First-principles data

c-Si, N interstitial complexed with the N interstitial, charge 0, C2h symmetry, local vibrational mode: the 7th highest of 8, mostly of atoms other than the defect's N and N by DFT (r2SCAN) → isotope shift of the harmonic wavenumber (¹⁵N in place of ¹⁴N at both of the defect's N) -0.7 cm-1
cyclo[CH2CH2CH2CH2CHCH]* -> cyclo[CH2CH2CH2CHCHCH]* + H* on Al-terminated Al3Ti(110) by harmonic transition-state theory on r2SCAN+rVV10//rev-vdW-DF2 (remark: the same calculation in rev-vdW-DF2 missed its lab check on barriers) → log10 of the forward rate constant in s⁻¹ (200 °C) 1.6, log10 of the forward rate constant in s⁻¹ (300 °C) 3.5, log10 of the forward rate constant in s⁻¹ (400 °C) 4.8, log10 of the reaction probability per collision from the gas (300 °C) -7.8
amorphous In-Ga-Zn oxide (In:Ga:Zn = 2:1:1), In atom (bonded to 5 O; 3.83 Å from the defect) at an O vacancy (charge +2; the missing O was bonded to 2 In and 1 Ga; nearest metals In at 2.2 Å, Ga at 2.7 Å, Zn at 2.7 Å, In at 2.7 Å and Zn at 3.0 Å) by DFT (r2SCAN) (remark: such values missed their lab check, which had only other elements; a learned potential made the glass) → quadrupole coupling C_Q of ¹¹⁵In -293 MHz, field-gradient asymmetry η 0.39
the reaction cyclo[CH(O)CHCHCHCHCH]* + O* → cyclo[CCHCH(O)CHCHCH]* + OH* on Rh(211) by rev-vdW-DF2 (remark: this method missed its lab check; a lower minimum lies just before the saddle) → activation barrier from the separately adsorbed reactants 1.03 eV
gaseous AgBr, name: silver monobromide by r2SCAN-D4//ωB97X-D3(BJ) (remark: includes a large, rough spin-orbit shift) → vertical ionization energy 9.43 eV
uncovered (111) face of CoSi2 with a terminal silicon–cobalt–silicon trilayer, surface Si atom (bonded to 3 Co and 2 Si, and to Al of the adsorbate; level with the adsorbate-free surface's top heavy atom; one of 3 alike) beside reacted AlMe3 (split into CH3Al (on Co and Si) and 2 × CH3 (on Si)), surface coverage 0.91 nm⁻² by r2SCAN on r2SCAN+rVV10 geometries (remark: other products may be lower) → Bader charge of Si (ground state) 0.11 e, Bader charge of Si (with the core hole, counting its charge) -0.70 e
bare Co(0001) versus amorphous SiO2 with 4.1 OH per nm², initial uptake of Hf(NO3)4 with no inhibitor, precursor at 10 Pa by transition-state theory on r2SCAN+rVV10 (no better than guessing on published processes) (remark: this method missed its lab check on sticking probabilities; first steps on ideal surfaces, not a film's selectivity; one patch of a glass that a learned potential made; the limits are for a further step that takes 1 s or no time; the slab has a lower form; this approach missed its lab check on selectivity; uptake on Co(0001) may be too high) → lower limit of log10 of the uptake rate on Co(0001) over that on SiO2 (150 °C) 0.0, upper limit of log10 of the uptake rate on Co(0001) over that on SiO2 (150 °C) 1.8
Al(CH3)3Cl* fragmentation step giving Al(CH3)2Cl* + CH3* on an W(110) slab by harmonic transition-state theory on optB88-vdW//rev-vdW-DF2 (remark: the same calculation in rev-vdW-DF2 missed its lab check on barriers; a bond is so stretched that an adsorbate may be little more than its pieces; the barrier may be far too high, as the path may not begin at the reactant's lowest pose; the path may not begin at the reactant's pose) → log10 of the forward rate constant in s⁻¹ (200 °C) -0.7, log10 of the forward rate constant in s⁻¹ (300 °C) 1.9, log10 of the forward rate constant in s⁻¹ (400 °C) 3.7
amorphous indium gallium oxide with an atomic In:Ga ratio of 3:1, O atom (bonded to 1 In and 2 Ga at 1.93 to 2.13 Å), defect-free, melt-quenched sample 1 by HSE06 on r2SCAN geometries (remark: such values missed their lab check; a learned potential made the glass) → quadrupole coupling C_Q of ¹⁷O 5.55 MHz
amorphous Ga-Zn oxide (Ga:Zn = 1:1), O atom (neighbours Ga at 1.85 Å (which has 3 O), Ga at 1.88 Å (4 O), Zn at 1.92 Å (3 O); 2.8 Å from the defect) at an O vacancy (charge 0; the missing O was bonded to 2 Ga and 2 Zn; nearest metals Zn at 1.7 Å, Ga at 1.8 Å, Ga at 1.8 Å, Zn at 2.6 Å and Zn at 3.1 Å) by DFT (r2SCAN) (remark: not checked against measurements; a learned potential made the glass; with the core hole its sign may differ) → initial-state O 1s binding-energy shift (relative to its element's mean in the defect-free film) 0.73 eV, initial-state O 1s binding-energy shift (relative to the same atom without the defect) 0.35 eV
Ru deposition on an Ru(0001) substrate by thermal ALD with sequential exposures to Ru(CO)5 and then O2, doses: 10 Pa for 2 s then 100 Pa for 10 s, with 5 s purges by a mean-field microkinetic model on optB88-vdW//rev-vdW-DF2 (worse than guessing on published processes) (remark: this model missed its lab check; the model has no sink for the precursor's carbon, so any that stays limits growth; unlimited, CVD-like growth from an endless supply of gas, with solid C favoured) → net Ru growth per cycle (200 °C) 5600 atoms/nm², net Ru growth per cycle (300 °C) 140000 atoms/nm², net Ru growth per cycle (400 °C) 130000 atoms/nm²
gaseous MnO(OH)2, name: dihydroxooxomanganese by ωB97M-V//ωB97X-D3(BJ) (remark: not checked against measurements) → adiabatic electron affinity 2.37 eV